reaction Ti(N(CH3)2)2Cl2* + H* → Ti(N(CH3)2)2Cl* + HCl* on Si-terminated C54-TiSi2(111) precovered with 13.9 H per nm², lateral cell area: 1.36 nm² by harmonic transition-state theory on r2SCAN+rVV10//rev-vdW-DF2 (remark: the same calculation in rev-vdW-DF2 missed its lab check on clean surfaces' barriers; the surface itself rearranges; the barrier may be too high, as the path starts above the reactants' lowest state; the layer rearranges into a higher form than its reference, and a lower one may exist; may include a further rebuilding of the surface; may be too fast, as any rise to the separated fragments isn't counted) → log10 of the forward reaction rate per site in s⁻¹ at unit coverages and 200 °C -11.5, log10 of the forward reaction rate per site in s⁻¹ at unit coverages and 300 °C -7.2, log10 of the forward reaction rate per site in s⁻¹ at unit coverages and 400 °C -4.1
wurtzite AlN in P63mc, P on N's site, net spin 0 μB at charge +4 and 1 μB at charge +3 by HISS (remark: it has rearranged away from the named sites; the same atoms are lower as another defect; a lower electronic state was found; an unsure charge correction; one vibration describes it poorly; such barriers missed their lab check, and real ones can be far lower) → activation barrier for capture of an electron at charge +4, Marcus model 1.66 eV, classical hole capture barrier at charge +3 from the configuration coordinate diagram 0.52 eV, ΔEb for h⁺ capture (Marcus), initial charge state +3 0.32 eV
a-Hf2Si2O5N2, reaction Hf-O + NH3 → Hf-NH2 + H-O of one molecule with one Hf-O bond, at one 2.03 Å bond picked as typical, with the attacked Hf bonded to 5 O and 1 N, and the leaving O to 1 Si and 2 Hf at angles of 84° and 131° to the bond, in the product by r2SCAN+rVV10 (remark: a learned potential made the glass; other bonds change too; the attacked bond doesn't fully break) → net Bader charge of the hafnium atom under attack 2.62 e, Bader charge q(O) of the leaving atom -1.48 e, partial charge (Bader) on the molecule's N -1.36 e, Bader charge of the transferred hydrogen 0.66 e
silanol-terminated SiO2 (α-cristobalite, (101) face) with 4.9 single ≡Si–OH sites per nm², C atom (in C6H15HfN2; bonded to 3 H and N; one of 2 alike) of the adsorbed product of the step O-Hf(NEtMe)3* → O-Hf(NEtMe)(NMeCHMe)* + HNEtMe (earlier: Hf(NEtMe)4 binds at O-H and loses NEtMe as HNEtMe), adsorption density 0.61 nm⁻² by HSE06 ΔSCF on r2SCAN+rVV10 geometries (remark: not checked against measurements; the product may have lower forms) → core-level C 1s binding-energy shift relative to C bonded to 3 H and N in gaseous Hf(NEtMe)4, a mean over 4 such atoms -0.29 eV
interstitial H in amorphous In-Ga oxide (In:Ga = 1:5), 180-atom sample no. 2 by HSE06 + transition-state theory with r2SCAN prefactors (remark: a learned potential made the glass; the activation energy is too high, to judge by measurements) → log10 of the diffusion pre-exponential factor D0 in cm²/s, charge state +1, 100 to 400 °C -1.7
Ti–O bond cleavage in Ti(OH)F2-OTi(OH)3 (a cluster model of TiO2) by HCl in aqueous solution, 3 additional explicit water molecules, 1 M preassociated etchant, incoming ligand binds to the metal first by PBE0-D3(BJ)/SMD//B3LYP-D4 (remark: this method missed its lab check; the vibrations don't confirm a saddle; the metal has fewer neighbors than in many solids, so may react far more easily than its film; the metal may hold too few waters; ωB97M-V's barriers on metals are below measured ones; forms with a further bridge, which can be much lower, were left out) → Gibbs free energy of activation ΔG‡ at 25 °C for the greatest climb from the reactants or any previously reached minimum (whether or not on the path) 52.5 kJ/mol, log₁₀(k_TST/s⁻¹) per bond (25 °C, [preassociated etchant] = 1 M) 3.6
Si2N2O, recoiling O atom, sinoite structure, axes c < b < a, bonded to 2 Si, 200-atom cell at 0 K, kicked along [-0.39 1 -0.21], 48° from pointing at a bonded neighbour, on a line that passes 0.6 Å from the N atom 2.6 Å ahead, one trajectory after a recoil of 22.6 eV by r2SCAN molecular dynamics → ΔE_pot at 27.6 fs (relative to the pristine crystal) 13.02 eV, ΔE_pot at 41.95 fs (relative to the pristine crystal) 18.11 eV, ΔE_pot at 63.44 fs (relative to the pristine crystal) 16.11 eV, ΔE_pot at 92.28 fs (relative to the pristine crystal) 16.74 eV, ΔE_pot at 138.72 fs (relative to the pristine crystal) 15.29 eV, ΔE_pot at 210.78 fs (relative to the pristine crystal) 14.57 eV
gas-phase protolysis WHCp2Cl + HCl → WCp2Cl2 + H2 by ωB97X-D3(BJ) → molar reaction entropy ΔrS at T = 298 K and p = 1 bar -34.1 J/(mol K), ZPE correction to ΔH_rxn -7.9 kJ/mol
antipolar Pbca ZrO2 co-doped with 3.12% Sc on the cation sublattice and 1.56% H on the anion sublattice, zero stress, one Zr31ScO63H special quasirandom structure (SQS) by DFT-LDA (remark: not checked against measurements) → pseudocubic short-axis length 4.985 Å, pseudocubic lattice parameter bpc, with apc ≤ bpc ≤ cpc 5.032 Å, largest of the three pseudocubic cell lengths 5.205 Å
interstitial O near the interface of amorphous HfO2 on amorphous In2O3, 2.4 Å into the amorphous HfO2 from interface 1, bonded to 1 Hf + 2 O at charge +2, bonded to 2 Hf + 2 In at charge -2 by r²SCAN (remark: one site in one model; shallow levels aren't counted; the defect moves or rebonds away from this site) → equilibrium charge state for EF = E_VBM of a-In2O3 1 e, thermodynamically stable charge state for EF at the a-In2O3 CBM -2 e
4H-SiC in P63mc, No. 186, P–C defect pair (P_C–C_i), C k-site, spin moment 1 μB at q = +2, 0 μB at q = +1, not the ground-state structure at q = +1 but a metastable one by DD-r2SCAN (remark: the pair isn't bound at some charges) → mass-weighted displacement ΔQ between charge states +2 and +1 1.46 amu^½ Å, ΔR_max between charge states +2 and +1 0.32 Å
amorphous 2:1:3 indium-gallium-zinc oxide, Ga atom (bonded to 4 O; 3.77 Å from the defect) at an O vacancy with one H 3.7 Å away (charge +1; as H on metal; the missing O was bonded to 3 In and 2 Zn; the metals nearest to the vacant site are Zn at 2.2 Å, In at 2.2 Å, In at 2.3 Å, In at 2.5 Å and Zn at 2.5 Å) by LAK on r2SCAN geometries (remark: such values missed their lab check; a learned potential made the glass) → C_Q (e²qQ/h) of ⁷¹Ga 17.4 MHz
fluorinated monoclinic HfO2(-111) surface with 18.3 F atoms per nm², one impact of a neutral 25 eV Ar atom, 75° off-normal incidence, trajectory 0.66 Å from F sitting 1.8 Å above the top and 1.29 Å from F sitting 1.0 Å above the top, 0 K substrate, depths referenced to the uppermost host atom, positive downward, negative above it by r2SCAN molecular dynamics (remark: one trajectory, not a mean) → kinetic energy (KE) of the substrate atoms at a simulation time of 36.7 fs 0.02 eV, kinetic energy (KE) of the substrate atoms at a simulation time of 42.7 fs 0.04 eV, kinetic energy (KE) of the substrate atoms at a simulation time of 60.5 fs 0.04 eV, kinetic energy (KE) of the substrate atoms at a simulation time of 75 fs 2.07 eV, kinetic energy (KE) of the substrate atoms at a simulation time of 102.9 fs 6.17 eV, kinetic energy (KE) of the substrate atoms at a simulation time of 125.6 fs 3.33 eV
SiH3(NMe2) adsorbed on Ge(100)-(2×1), with one SH and one H on each dimer, and every SH on the same side of the row, associative (non-dissociative) adsorption at 0.78 nm⁻² by r2SCAN+rVV10 (remark: at best metastable, as a reacted form is lower in r2SCAN+rVV10) → surface preparation energy (distortion to the adsorption geometry) 0.02 eV, adsorbate preparation energy 0.01 eV, interaction term of the adsorption energy, with adsorbate and surface in their deformed geometries -0.46 eV, non-local dispersion part of the adsorption energy -0.30 eV
HfO2:(Y,Nb) in the polar Pca2₁ phase, on 6.25% and 6.25% of cation sites respectively, (001) film with εxx = εyy = +2% in the film plane, one Hf28Y2Nb2O64 SQS supercell, homogeneous reversal via space group Pbcm, O atoms traversing the cation planes by GGA-PBEsol (remark: not checked against measurements) → polarization switching barrier 164.6 meV per formula unit, energy of the polarization-reversed state with respect to the starting state, for a fixed dopant arrangement 1.0 meV per formula unit, half the switched polarization along c 70.8 μC/cm2
the aqueous oxidation of the Ge-Si bond of Ge(OH)F2-SiH3 (a cluster model of SiGe) by peracetic acid, 3 further explicit waters, etchant at 1 mol/L, multistep oxidation by r2SCAN-D4/SMD//B3LYP-D4 (remark: this method missed its lab check; the change with temperature is unreliable; B3LYP-D4 and ωB97M-V disagree, so the saddle may be misplaced; ωB97M-V's barriers for Ge and SiGe are far above those from measured etch rates) → common logarithm of the transition-state theory (TST) rate per bond per second in 1 molar etchant at 80 °C 6.8